PBEsol+DMFT gives Ga2CuIr2FeHf2 (P-4m2) a largest long-lived d-shell local moment in the paramagnetic state of 0.842 μ_B and a largest instantaneous d-shell magnetic moment of 1.858 μ_B.
PBEsol+DMFT gives Al_Fe in D019 Fe3Ge (P63/mmc) (1 in 18) a largest long-lived d-shell local moment in the paramagnetic state of 1.498 μ_B and a largest instantaneous d-shell magnetic moment of 2.175 μ_B.
PBEsol+DMFT gives the (11-20) surface of NiMnF6 (R-3) (7.4 Å film) a largest long-lived d-shell local moment in the paramagnetic state of 2.956 μ_B and a largest instantaneous d-shell magnetic moment of 3.077 μ_B.
PBEsol+DMFT predicts that the (10-10) surface of Hf3Pd2In3 (P-62m) (6.4 Å film) has a largest long-lived d-shell local moment in the paramagnetic state of 0.010 μ_B, a largest instantaneous d-shell magnetic moment of 0.815 μ_B and a quasi-particle mass in units of the bare band mass of 1.004.